* ReSeTe [P-6m2]: r2SCAN+rVV10 total magnetic moment per atom 0.25 Bohr magnetons per atom
* BaEuTi2O6 [I-42m]: AM05+U total magnetic moment per atom 0.70 Bohr magnetons per atom
* ZrMoS4, isolated sheet, on the lattice of HfZrS4: revPBE total magnetic moment per atom 0.33 Bohr magnetons per atom
* rhombohedral BFO: PW91 total magnetic moment per atom 0.00 Bohr magnetons per atom [expt.: BiFeO3 (perovskite): saturation moment per atom = 0.01 μB (in a saturating field, 5 K, weak ferromagnetism of canted antiferromagnet, epitaxial film, SQUID magnetometry)]
* ReWSe4 [P-6m2], at 0.5 GPa: PBE+D3(BJ) total magnetic moment per atom 0.05 Bohr magnetons per atom
* MnSSe [P2/m]: LDA total magnetic moment per atom 0.87 Bohr magnetons per atom
* chromium antimony trisulfide, isolated sheet: LDA total magnetic moment per atom 0.58 Bohr magnetons per atom
* CrTiHfN3 [Imm2]: BLYP total magnetic moment per atom 0.31 Bohr magnetons per atom
* MoVS4 [P-3m1], +0.5% uniaxial strain along [1-100]: LDA total magnetic moment per atom 0.00 Bohr magnetons per atom
* H2MnO2, isolated sheet, +2% biaxial strain in its plane: PBEsol total magnetic moment per atom 1.00 Bohr magnetons per atom
* TiVO4 [Pmn21]: LDA total magnetic moment per atom 0.17 Bohr magnetons per atom
* AuMnP [P-62m]: LDA total magnetic moment per atom 1.04 Bohr magnetons per atom
* A-site-ordered spinel Cr4GaCuS8: PBEsol total magnetic moment per atom 0.85 Bohr magnetons per atom
* Fe6Ru [C2/m], +3% uniaxial strain along [010]: PBEsol total magnetic moment per atom 2.05 Bohr magnetons per atom
* As3Fe2AlO9 [Cmmm]: PBEsol total magnetic moment per atom 0.33 Bohr magnetons per atom
* InNiCo [P3m1], +3% biaxial strain in the (0001) plane, other dimensions held: PBEsol total magnetic moment per atom 0.42 Bohr magnetons per atom